With RPBE, we obtain for the (112) surface of MoMn2B4 (#71) an adsorption energy of whole H2 in RPBE of -0.18 eV. Calculations on the (103) surface of YNi2Si2 (I4/mmm) with RPBE yield an adsorption energy of whole H2 in RPBE of -0.11 eV. With RPBE, we obtain for the (11-21) surface of TmMgIn (#189) an adsorption energy of whole H2 in RPBE of -0.07 eV.